Calculated properties

a-SiO2 substrate with 4.1 Si-CH3 sites per square nanometre, reaction HfCp(NMe2)3 → Hf(C5H5)(NMe2)2* + NMe2* (opening one of the surface's Si-O bonds; HfCp(NMe2)3 = (cyclopentadienyl)tris(dimethylamido)hafnium), 1.45 nm² surface unit cell by r2SCAN+rVV10 (remark: not checked against measurements; may include the release of crowding strain; one patch of a glass that a learned potential made; the slab may have a lower form) => reaction energy (from the separated reactants to the adsorbed products) -0.39 eV
the reaction Ta(CH3O)* → Ta* + CH3O* on Si-terminated TaSi2(10-12) by optB88-vdW//rev-vdW-DF2 (remark: this method puts whole depositions too far uphill) => reaction energy (each species adsorbed separately) 1.04 eV
bond-breaking step that turns adsorbed CH2CHCC into adsorbed CHCHCC plus hydrogen adatom on Al/Rh-terminated RhAl(110) by r2SCAN+rVV10//rev-vdW-DF2 (remark: not checked against measurements) => reaction energy (each species adsorbed separately) -0.17 eV
surface reaction cyclo[C(CH2CH3)(O)CHCHCHCHCH](a) → CH3CH2C(O)CHCHCHCHCH(a) on the Mo(110) facet by r2SCAN+rVV10//rev-vdW-DF2 (remark: not checked against measurements) => reaction energy (each species adsorbed separately) -0.56 eV
the reaction CH2C(O)O* → CHC(O)O* + H* on Ru(10-15) by rev-vdW-DF2 (remark: not checked against measurements) => reaction energy (each species adsorbed separately) -0.04 eV
the reaction SiH3CH3* → CH3* + SiH3* on Si-terminated C49-TiSi2(021) (axes a < c < b) by RPBE//rev-vdW-DF2 (remark: not checked against measurements) => reaction energy (each species adsorbed separately) -0.85 eV
a-Si3N4 with 4.3 F/nm² and 4.3 NH/nm², reaction Ru(tmm)(CO)3 → RuC7H6O3* (in which the surface's Si-N bond parts; Ru(tmm)(CO)3 = tricarbonyl(trimethylenemethane)ruthenium), 1.16 nm² surface unit cell by ωB97M-V//r2SCAN+rVV10 (remark: not checked against measurements; its edge-sharing tetrahedra may be unusually reactive; one patch of a glass that a learned potential made; the slab has a lower form) => reaction energy (from the separated reactants to the adsorbed products) -0.07 eV
amorphous InGaZnO4 with 6.9 OH/nm², reaction O-H* + SiH3(NiPr2) → O-SiH3* + HNiPr2 (first ligand exchange), surface cell area 1.16 nm² by r2SCAN+rVV10 (remark: not checked against measurements; one patch of a glass that a learned potential made; the by-product is still bonded) => reaction energy (from the separated reactants to the adsorbed products, before desorption) -1.29 eV, desorption energy of the gaseous product 0.52 eV
the reaction O3* → O2* + O* on Rh(111) precovered with 6.0 Cl per nm², 1.01 nm² cell by r2SCAN+rVV10//rev-vdW-DF2 (remark: not checked against measurements; an adsorbed state may be short-lived; it may split as it lands; the slab's lower magnetic state isn't used) => reaction energy (each species adsorbed separately) -2.18 eV
fragmentation of surface-bound (CH3)3CNH2 into surface-bound CH3C(CH3)CH3 and NH2 on the (001) face of beta-Mo2N terminated by molybdenum and nitrogen by r2SCAN+rVV10//rev-vdW-DF2 (remark: not checked against measurements) => reaction energy (each species adsorbed separately) -0.43 eV
AlN(0001) with OH and H2O coadsorbed on first-layer Al at fractional coverages of 0.75 and 0.25, respectively, etch step *Al + *OH + HF(g) + NH3(g) → *Al-F + H2O(g) + NH3(g) (HF turning OH into H2O, with NH3 as the proton's relay), 1.00 nm² supercell by r2SCAN+rVV10 (remark: not checked against measurements; other bonds change too; the polar slab has an unscreened field; the surface is metastable, as it has a lower form) => reaction energy (from the separated reactants to the separated products) -0.29 eV, reaction energy (from the separated reactants to the adsorbed products, before desorption) -1.74 eV
Si(100)-(2×1) passivated with one H per dimer atom (two per dimer), etch step F2(g) → F (on a further Si and a further Si) + F (on the site's own Si), with the surface's Si-Si parted (the first reaction of F2 near the Si-Si dimer bond of (*Ge)2(*SiH)SiH; Ge in place of two of the site's Si neighbours), surface unit cell of 1.18 nm² by r2SCAN+rVV10 (remark: not checked against measurements) => reaction energy (from the separated reactants to the product) -6.13 eV
reaction Sc(MeCp)* + H* → Sc* + MeCpH* on Al/Sc-terminated Al3Sc(111), MeCpH: 1-methylcyclopentadiene by optB88-vdW//rev-vdW-DF2 (remark: this method puts whole depositions too far uphill) => reaction energy (each species adsorbed separately) 2.17 eV
reaction Ti(N(CH3)2)2(NH2)(Cp)* → Ti(N(CH3)2)2(Cp)* + NH2* on N/Ti-terminated TiN(100) by optB88-vdW//rev-vdW-DF2 (remark: this method puts whole depositions too far uphill) => reaction energy (each species adsorbed separately) 0.02 eV
reaction Mo((CH3)3CN)2(N(CH3)2)2* → Mo((CH3)3CN)2(N(CH3)2)* + N(CH3)2* on Si-terminated Mo3Si(110) by r2SCAN+rVV10//rev-vdW-DF2 (remark: this method puts whole depositions too far uphill) => reaction energy (each species adsorbed separately) -0.83 eV
bond-breaking step that turns adsorbed CH3CH(CH3)NCHCHNC(CH3)CH3 into adsorbed CH3CH(CH3)NCHCHNC(CH2)CH3 plus hydrogen adatom on Ni/Si-terminated NiSi(111) by optB88-vdW//rev-vdW-DF2 (remark: not checked against measurements; the surface itself rearranges) => reaction energy (each species adsorbed separately) -0.93 eV
reaction Cu(C2H5)* + H* → Cu* + C2H6* on Cu(111) by RPBE//rev-vdW-DF2 (remark: this method puts whole depositions too far uphill) => reaction energy (each species adsorbed separately) -0.69 eV
amorphous HfO2 with 6.7 OH/nm², reaction [C11H19O2]* + HfCl4 → Cl* + [C11H19O2]HfCl3* at a full inhibitor layer of 2,2,6,6-tetramethyl-3,5-heptanedione (enol) (bound by Hthd + OH* → C11H19O2* + H2O; 1.7 per nm²), 1.19 nm² surface unit cell by r2SCAN+rVV10 (remark: not checked against measurements; in the adsorbed product the ligand only bridges to the surface; one patch of a glass that a learned potential made) => reaction energy (from the separated reactants to the adsorbed products) -1.13 eV
RuH2(PF3)4* ⟶ RuH(PF3)4* + H* dissociation on the mixed Ru/Si-terminated (110) facet of RuSi (CsCl type) by optB88-vdW//rev-vdW-DF2 (remark: this method puts whole depositions too far uphill) => reaction energy (each species adsorbed separately) -0.15 eV
MoOI4* dissociation to MoI4* + O* over the hexagonal MoSi2(10-11) surface with Si termination by optB88-vdW//rev-vdW-DF2 (remark: this method puts whole depositions too far uphill; the surface itself rearranges) => reaction energy (each species adsorbed separately) -0.65 eV
surface reaction AlHF* → AlH* + F* on the Al-terminated γ-TiAl(110) surface by optB88-vdW//rev-vdW-DF2 (remark: this method puts whole depositions too far uphill) => reaction energy (each species adsorbed separately) 0.29 eV
loss of one O atom from adsorbed CCO to the Ir(111) surface, leaving C2* and O* by RPBE//rev-vdW-DF2 (remark: not checked against measurements) => reaction energy (each species adsorbed separately) 1.83 eV
GaAs(001)-β2(2×4), clean, reaction GaCl3(g) → GaCl2* + Cl* (dissociative adsorption; GaCl2 goes to the Ga atom and Cl to the As atom) at a threefold atom at the trench's edge and the dimer atom that it bears (bare Ga and bare As), surface cell area 2.55 nm² by r2SCAN+rVV10 (remark: not checked against measurements; one fragment hasn't reached its own site; other bonds change too) => reaction energy (from the separated reactants to the product) 0.13 eV
elementary step Al(CH3)2F* + * → Al(CH3)F* + CH3* on W(110) by rev-vdW-DF2 (remark: this method puts whole depositions too far uphill; a bond is so stretched that an adsorbate may be little more than its pieces) => reaction energy (each species adsorbed separately) -0.38 eV
the reaction Al(N(CH3)2)Cl2* → Al(N(CH3)2)Cl* + Cl* on Al-terminated Al3Ti(110) by r2SCAN+rVV10//rev-vdW-DF2 (remark: this method puts whole depositions too far uphill) => reaction energy (each species adsorbed separately) 0.25 eV
reaction Al(CH3CH(CH2)CH3)(CH2CHCH2)* → Al(CH3CH(CH2)CH3)* + CH2CHCH2* on Al/Ni-terminated NiAl(110) by r2SCAN+rVV10//rev-vdW-DF2 (remark: this method puts whole depositions too far uphill) => reaction energy (each species adsorbed separately) -0.04 eV
CH3NCH2* → CH3NCH* + H* on the Al-terminated RuAl(100) surface by r2SCAN+rVV10//rev-vdW-DF2 (remark: not checked against measurements) => reaction energy (each species adsorbed separately) 0.22 eV
amorphous Si40O40N18C10H14 cell representing SiOCN with 11 at.% H, reaction Si-C + NH3 → Si-NH2 + H-C of one molecule with one Si-C bond, lowest value found among bonds of this type by r2SCAN on r2SCAN+rVV10 geometries (remark: the same calculation in r2SCAN+rVV10 missed its lab check on reaction energies; the glass is a bond-switching model) => reaction energy (from the free gas and the empty glass, negative if favourable) -2.35 eV
decomposition of the HI adsorbate to H and I adatoms on silicon-terminated tetragonal WSi2(112) by optB88-vdW//rev-vdW-DF2 (remark: not checked against measurements) => reaction energy (each species adsorbed separately) -1.89 eV
the reaction Rh(Me-amd)(CO)* → Rh(CO)* + Me-amd* on Si-terminated MnP-type RhSi(011) (axes b < a < c), Me-amd: N,N'-dimethylacetamidinate by rev-vdW-DF2 (remark: this method puts whole depositions too far uphill) => reaction energy (each species adsorbed separately) 0.02 eV
otherwise H-covered Si(001)-2×1, reaction SiH2CH3* + H* → SiH2* + CH4(g) (elimination from an adsorbed fragment; the group's CH3 leaves with the other site's H) at neighbouring atoms of two dimers in one row (Ge-SiH2CH3 and Ge-H), 2.36 nm² cell by rev-vdW-DF2//r2SCAN+rVV10 (remark: not checked against measurements) => reaction energy (to the separated products, at the best site found) 0.70 eV
amorphous WO3 with 4.1 OH per nm² (a model of tungsten's native oxide), reaction [C4H12NSi]H* + Hf(NMe2)4 → [C4H12NSi]Hf(NMe2)3* + HNMe2 (Hf(NMe2)4 = tetrakis(dimethylamido)hafnium) at a full inhibitor layer of bis(dimethylamino)dimethylsilane (bound by SiMe2(NMe2)2 + 2 H* → SiC4H13N* + C2H7N; 2.0 per nm²), 1.46 nm² cell by optB88-vdW//r2SCAN+rVV10 (remark: not checked against measurements; one patch of a glass that a learned potential made; other bonds change too; the reference layer relaxed to a lower form) => reaction energy (from the separated reactants to the adsorbed products) -1.54 eV, reaction energy (from the separated reactants to the separated products) -0.42 eV